At the MACE-MPA-0 (machine-learned potential) level, Cu2Mg2Ca (space group I4/mmm) shows a lowest zone-center optical phonon frequency (negative if imaginary) of 107.7 cm-1.

According to DFT (PBEsol), rhombohedral BiFeO3 (space group R3c) (+2% biaxial strain in the (10-10) plane, other dimensions held) has a lowest zone-center optical phonon frequency (negative if imaginary) of 77.31 cm-1.